Simulation summary

Wulff-shaped particle of rock salt (Fm-3m) GaN, Δμ(H2O) = -1.5 eV vs. the isolated molecule at 0 K, from bulk and surface energy terms alone
functional: one-shot HSE06 on r2SCAN+rVV10 orbitals and geometries
remark: the same calculation in r2SCAN+rVV10 missed its lab check; rough under about 2 nm
equivalent sphere diameter below which it is more stable than the wurtzite (P63mc) phase (at that phase's density): 1.1 nm